DFT results

r2SCAN+rVV10 predicts that monoclinic (P21/c) Hf0.5Zr0.5O2 with Sr on 3.12% of the cation sites and compensating vacancies on 1.56% of the O sites (clamped to the polar phase's (111) plane at +3% biaxial strain, in its own lowest orientation, one quasi-random Zr16Hf15SrO63 cell) has a d_mean(Sr), bond length of 2.418 Å.